Computed values

Mg3P2 (P-3m1) by vdW-DF-C09 → bulk modulus 63 GPa
Ti2VMn2Zn3 (Amm2) by MACE-MPA-0 (machine-learned potential) → bulk modulus 104 GPa
inverse Heusler Mn₂CoSi by PET-OMat-S (machine-learned potential) → bulk modulus 211 GPa
3R-tungsten(IV) selenide (R3m) by rVV10 → bulk modulus 51 GPa; vs expt.: WSe2 (P63/mmc): bulk modulus = 72 GPa